Computed values

Task: estimate the r2SCAN result for Cl trapped at a vacancy of B in ZrB₂ (zirconium boride) (#191) (Cl coordinated by 3 B and 6 Zr).
Answer: ħω_min of the three Cl normal modes (frozen host) 22 meV, Cl vibrational energy ħω (middle of three modes, frozen host lattice) 22 meV and highest vibrational mode energy ħω of Cl (host atoms fixed) 35 meV

Task: estimate the r2SCAN result for Cl migration by the interstitial mechanism in Mo2C (Pbcn) (at the highest saddle for diffusion within the (010) plane, Cl next to 6 Mo and 4 C, host C displaced off the lattice sites).
Answer: ħω_min of the three Cl normal modes (frozen host) 33 meV, Cl vibrational energy ħω (middle of three modes, frozen host lattice) 43 meV and highest vibrational mode energy ħω of Cl (host atoms fixed) 47 meV

Q: What does r2SCAN give for Cl trapped at a vacancy of Ni in Ni₂Al₃ (#164) (Cl adjacent to 4 Al)?
A: The ħω_min of the three Cl normal modes (frozen host) is 17 meV, the Cl vibrational energy ħω (middle of three modes, frozen host lattice) is 17 meV and the highest vibrational mode energy ħω of Cl (host atoms fixed) is 44 meV.